* Y₂CSe (space group P6₃/mmc), As_C, 1/8 substitution: DFT-r2SCAN length of lattice vector a 3.810 Å, lattice constant c 13.29 Å, average bond length at the dopant site (6 nearest neighbors) 2.737 Å, ΔV_atom/V_atom 2.643 %